SrIrRh2Ga4 [R-3m, No. 166], barium atom occupying a strontium lattice site (BaSr), substituted fraction x = 1/4; DFT (PBEsol); substitutional energy 0.19 eV
PdSe2 [Pa-3, No. 205], calcium atom occupying a palladium lattice site (CaPd), substituted fraction x = 1/16; vdW-DF3-opt2; substitutional energy -2.33 eV
Sr3Ni4Cu4 [I-42m], Ca substituting for Sr, 1 in 9; HSE06 hybrid DFT; substitutional energy -0.09 eV
MgSnO2 [Pmm2, No. 25], germanium atom occupying a tin lattice site (GeSn) (site 1 of 2), substituted fraction x = 1/6; vdW-DF3-opt1 (remark: doubtful: it includes the strain energy of another functional's geometry); substitutional energy 0.57 eV
BaNiO2 [Cmcm], In substituting for Ni, 1 in 8; HSE06 hybrid DFT (remark: doubtful: it includes the strain energy of another functional's geometry); substitutional energy 2.34 eV
In4Al2NP5 [Pm, No. 6], tin atom occupying a phosphorus lattice site (SnP) (site 4 of 5), substituted fraction x = 1/10; DFT-LDA (remark: doubtful: it includes the strain energy of another functional's geometry); substitutional energy 1.90 eV
Ca4MgAu [F-43m, No. 216], aluminum atom occupying a magnesium lattice site (AlMg), substituted fraction x = 1/4; HSE06 hybrid DFT; substitutional energy -0.17 eV
Mg2Ni3B [R-3m, No. 166], platinum atom occupying a nickel lattice site (PtNi), substituted fraction x = 1/12; HSE06 hybrid DFT; substitutional energy -1.14 eV